Simulation summary

Calculations on KMoBr6 in R-3m with GGA-PBEsol yield a volume per atom of 31 Å³/atom.

Calculations on PtCo3Ni in R3m with EAM (force field) yield a volume per atom of 12 Å³/atom.

With r²SCAN, we obtain for Pb₃Si in Pmma, No. 51 a volume per atom of 36 Å³/atom.

Calculations on NiBiNO in P4/nmm (at 12 GPa) with GGA-PBEsol yield a volume per atom of 12 Å³/atom.

Calculations on Ba3Ga2Ge2 in Immm with HSE yield a volume per atom of 31 Å³/atom.

Calculations on MgTiF6 in P-31c (+3% uniaxial strain along [0001]) with GGA-PBEsol yield a volume per atom of 13 Å³/atom.

Calculations on Ag₂ClI in P3m1, No. 156 (uniaxial strain ∥ [112̄0]: +1.5%) with r²SCAN yield a volume per atom of 31 Å³/atom.

With Stillinger-Weber (force field), we obtain for Hg₅Se₅TeZn in P3, No. 143 a volume per atom of 28 Å³/atom.